Simulation summary

With PBEsol, we obtain for Cs2NpCl6 (Fm-3m) (remark: without LO-TO splitting) a highest-frequency Γ mode without LO–TO splitting of 299 cm^-1.
With r2SCAN, we obtain for Ba3CaW2O6F8 (P1) a calculated band gap Eg of 4.27 eV.
With PBEsol, we obtain for CrPtF6 (P-1) (spins alternating (010) planes) a mass density of 6.085 g cm⁻³ and a mean nearest-neighbour distance of 1.893 Å.
Calculations on AgF2H (R-3m) with r2SCAN (remark: without LO-TO splitting) yield a highest-frequency Γ mode without LO–TO splitting of 1449 cm^-1.
Calculations on PbNbS3 (Pm-3m) with PET-MAD-S 1.6 (machine-learned potential) yield a wavenumber of the lowest-lying optical phonon at the Brillouin zone centre (negative if imaginary) of -106.5 cm^-1.
Calculations on BeCdHgSe3 (Cm) with TM (remark: doubtful: it includes the strain energy of another functional's geometry) yield an E_f of -0.44 eV per atom.
With HSE06, we obtain for SrFe2O4 (Imma) a calculated band gap Eg of 2.57 eV.
Calculations on CaMgGe2P4 (I-4) with EV93 yield a calculated minimum vertical band gap of 1.434 eV.
With r2SCAN, we obtain for Mg4Pd3In (P4/mmm) (-2.4% uniaxial strain along [001]) a unit-cell parameter a of 4.526 Å, a c lattice constant of 6.636 Å, a mass density of 6.491 g cm⁻³, a mean nearest-neighbour distance of 2.768 Å, a shortest Mg nearest-neighbour distance of 2.728 Å and a d_max from Mg to its first coordination shell of 3.200 Å.
With PBEsol+D3(BJ)-ATM, we obtain for Hf3Si2N (P-3m1) a DOS near EF (about ±0.2 eV) of 0.418 states/eV per atom.
Calculations on CrIrGa (P3m1) with LDA (remark: doubtful) yield a magnetization M of 0.07 μB per atom.
With PBEsol, we obtain for Fe7Pt3PdNi3 (P4mm) a wavenumber of the lowest-lying optical phonon at the Brillouin zone centre (negative if imaginary) of 39.02 cm^-1.
With SevenNet-l3i5 (machine-learned potential), we obtain for Fe7Pd2 (P-3m1) a volume per atom of 12.7 Å³/atom.
Calculations on Pb3Sn3S4Se2 (P3m1) with PBEsol yield an E_f of -0.51 eV per atom.
With r2SCAN, we obtain for HfNi6Ge6 (P6/mmm) (-1.5% biaxial strain in the (0001) plane) an ε⊥ (normal to the (0001) plane) of 0.806 %.
Calculations on Sr2MnN2O8 (C2/m) with PBEsol yield a volume per atom of 13.1 Å³/atom.
With LDA, we obtain for AgSc4AlSe8 (P-42m) (+2.4% uniaxial strain along [100]) a mh* (harmonic average over directions) of 1.387 m_e.
Calculations on Mg4Ag3Ge (R-3m) with SCAN (remark: doubtful: it includes the strain energy of another functional's geometry) yield an E_f of -0.24 eV per atom.
With SevenNet-0 (machine-learned potential), we obtain for Ti2GaC MAX phase (P63/mmc) (-1.5% biaxial strain in the (11-20) plane) an elastic strain energy of 4.860 meV atom⁻¹ and a mean in-plane normal stress in the tension-positive convention of -3.786 GPa.
With PET-OMat-S (machine-learned potential), we obtain for Ga2NSb (P3m1) (at 10 GPa) (remark: without LO-TO splitting) a highest-frequency Γ mode without LO–TO splitting of 588 cm^-1.
With LDA, we obtain for CaYPTe (R3m) a wavenumber of the lowest-lying optical phonon at the Brillouin zone centre (negative if imaginary) of 118.2 cm^-1.
With PBEsol+DMFT, we obtain for PtPdSb4 (Fd-3m) a calculated band gap Eg of 0.00 eV.
Calculations on MnBi2O6 (P-31m) with HSEsol (remark: not the ground state) yield a calculated band gap Eg of 0.00 eV.
Calculations on CaK2I4 (C2/m) (on the lattice of CaTl2I4) with evGW0@r2SCAN yield a calculated band gap Eg of 6.16 eV.
Calculations on FeCo3Pd3 (Cm) with r2SCAN yield a DOS near EF (about ±0.2 eV) of 0.706 states/eV per atom, a DOS spin polarization near EF of -63.86 % and a largest single-site spin moment (m_max) of 3.175 Bohr magnetons.
With r2SCAN, we obtain for HfMoSi3C5 (P3m1) a volume per atom of 11.9 Å³/atom.
Calculations on BaYAlO4 (Imma) with r2SCAN yield a volume per atom of 14.6 Å³/atom.
Calculations on Nb3MnFe2 (P4/mmm) with SevenNet-l3i5 (machine-learned potential) yield a volume per atom of 14.2 Å³/atom.
With r2SCAN, we obtain for Y6PdIn2 (P-62m) a unit-cell parameter a of 8.766 Å, a c lattice constant of 3.831 Å, a mass density of 5.663 g cm⁻³, a mean nearest-neighbour distance of 3.116 Å, a shortest Pd nearest-neighbour distance of 2.889 Å and a d_max from Pd to its first coordination shell of 2.889 Å.
Calculations on C8H26Al2N4 (P-1) (at 1.5 GPa) with HSE06+D3(BJ) yield a calculated minimum vertical band gap of 5.173 eV.
Calculations on NbMoPt6 (P4/mmm) (-1.5% biaxial strain in the (001) plane, other dimensions held) with r2SCAN yield a magnetization M of 0.37 μB per atom.
With LDA, we obtain for MnFe2MgN (P4/mmm) (+2% biaxial strain in the (001) plane, other dimensions held) an elastic strain energy of 11.94 meV atom⁻¹ and a mean in-plane normal stress in the tension-positive convention of 8.560 GPa.